Calculated properties

crystal	symmetry	system	functional	remark	result
(100)-oriented BaMn2PAs surface	I4mm	7.6 Å film	MACE-MPA-0 (machine-learned potential)	-	surface energy γ 1.1 J/m^2
(11-20)-oriented CaZnSbH surface	R3m	4.3 Å film	BLYP+D3(BJ)	-	surface energy γ 0.9 J/m^2
SrGeF	-	(11-20)-oriented slab, about 8 Å thick (on the ordered crystal's own axes), with Si for the outermost Ge	HSEsol	-	calculated band gap 0.7 eV
YGaAl2	P4/mmm	-	HSE06	-	near-Fermi-level density of states (DOS, window half-width ≈ 0.4 eV) 0.292 states/eV per atom
Fe4Co2PtNi9	Pmmm	-	PBEsol	-	K0 230 GPa
chalcopyrite silver aluminum diselenide	-	Cr dopant on an Ag site (Cr_Ag), 1 in 10	HSE06	-	calculated energy of the lowest unoccupied state relative to the highest occupied state 1.020 eV; total spin moment per cell 5 μB; largest on-site spin moment 4.244 μB
(100)-oriented ordered Hg0.5Zn0.5Te surface	Pna21	7.7 Å film	r2SCAN	-	calculated minimum direct energy gap 1.445 eV
ordered Sn0.5Si0.5C2N4	P-43m	-	PBEsol	-	volume 24 Å³ per atom
Mg3Au2Ge4	C2/m	-	r2SCAN	-	calculated band gap 0.0 eV
Pd2NiPt3Si4	Amm2	-	PBEsol	-	volume 14 Å³ per atom
ZrRu2Si2	-	(100)-oriented slab, about 8 Å thick (on the ordered crystal's own axes), with Co for the outermost Ru	r2SCAN	-	near-Fermi-level density of states (DOS, window half-width ≈ 0.2 eV) 0.592 states/eV per atom
(11-20)-oriented SrAu2Ga surface	P63/mmc	11.3 Å film	MS-PBEl	doubtful	near-Fermi-level density of states (DOS, window half-width ≈ 0.2 eV) 0.577 states/eV per atom
ordered Cd0.5Zn0.5O	P2	Al dopant on a Zn site (Al_Zn) (site 2 of 2), 1 in 6	revTPSS	doubtful: it includes the strain energy of another functional's geometry	ΔE_sub -4.1 eV
SrZn11	I41/amd	-	N12	-	near-Fermi-level density of states (DOS, window half-width ≈ 0.4 eV) 0.201 states/eV per atom
HfNb2WC4	Cm	-	r2SCAN	-	elastic-constant Debye temperature TD 643.9 K
BZO	R-3	-	r2SCAN+rVV10	-	average electron effective mass 0.54 m_e
(010)-oriented BaAgBiTe3 surface	P21/m	6.8 Å film	r2SCAN+rVV10	-	surface energy γ 0.6 J/m^2
Sr3IrN3	P63/m	(0001) surface, 13.1 Å film	r2SCAN	-	vacuum work function 2.9 eV
elpasolite Rb2NaCuF6	-	Zn dopant on a Cu site (Zn_Cu), 1 in 4	PBEsol	-	calculated largest energy gap near the Fermi level 4.880 eV; calculated energy of the lowest unoccupied state relative to the highest occupied state 0.000 eV
ordered Hf0.5Ti0.5Ag	Cmm2	-	PBEsol	-	K0 132 GPa
(001)-oriented BaPd8P2 surface	C2/m	7.5 Å film	PBEsol	-	near-Fermi-level density of states (DOS, window half-width ≈ 0.2 eV) 0.424 states/eV per atom
(11-20)-oriented Sc4C2SbTe surface	P-6m2	3.4 Å film	TM	-	vacuum work function 3.2 eV
(10-10)-oriented Zr3Ir2RhGa3 surface	P-62m	6.2 Å film	HSE06	-	near-Fermi-level density of states (DOS, window half-width ≈ 0.2 eV) 0.680 states/eV per atom
Hf4BN2	Cmcm	neutral Hf vacancy (next to 2 B and 3 N), 42-atom cell	PBEsol	-	near-Fermi-level density of states (DOS, window half-width ≈ 0.4 eV) 0.424 states/eV per atom
NiCu2Sn4	R-3m	Fe substituting for Cu, 1 in 8	PBEsol	-	ΔE_sub 0.2 eV
(11-20)-oriented hafnium disilicide surface	P6222	10.6 Å film	HSE06	-	near-Fermi-level density of states (DOS, window half-width ≈ 0.2 eV) 0.389 states/eV per atom
Mg5AgIn4	P4/mmm	-	PET-OMat-S (machine-learned potential)	without LO-TO splitting	top zone-centre optical mode 218 1/cm
CuMoO4-III	P-1	Al substituting for Cu, 1 in 4	HSE06	not the ground state; doubtful: the run may have ended in a false, metastable or unconverged electronic or spin state	calculated largest energy gap near the Fermi level 1.921 eV; calculated energy of the lowest unoccupied state relative to the highest occupied state 0.000 eV; largest on-site spin moment 0.649 μB
BaTeS3	Pnma	-	HSEsol	-	lowest photon energy hν with α ≥ 10 μm⁻¹ 2.982 eV; 589 nm reflectivity 26.26 %; refractive index at 589 nm 3.103; Im(ñ) at 589 nm 0.000; refractive index at 193 nm 2.271; Im(ñ) at 193 nm 1.528
ordered ScCo2Mg0.5Zn0.5	Amm2	-	BEEF-vdW	-	ΔEf -0.1 eV atom⁻¹
Mg2Ga2Al3	C2/m	In substituting for Ga, 1 in 8	MS-PBEl	doubtful: it includes the strain energy of another functional's geometry	ΔE_sub 0.6 eV
CaO4Cl2	Ccce	two-dimensional crystal, 1 layer	r2SCAN+D4	-	valence band maximum below the vacuum level 5.0 eV